Calculated properties

| Crystal | Case | Theory | Result |
|---|---|---|---|
| gaseous As(NCO)3⁻ | doublet, anion of: tris(isocyanato)arsine | ωB97X-D3(BJ) | shortest central atom–ligand distance d(As–N) 1.849 Å; max. central atom-ligand distance d(As-N) 2.197 Å; narrowest N–As–N angle 86 degrees; widest N–As–N angle 172 degrees |
| gaseous As(NEt2)3 | - | PBE0-D3(BJ) | shortest As–N bond distance between the central atom and a ligand 1.845 Å; maximum centre–ligand As–N bond distance 1.868 Å; intrinsic atomic orbital charge on the central As 0.89 e; Bader charge of the central As atom 1.49 e |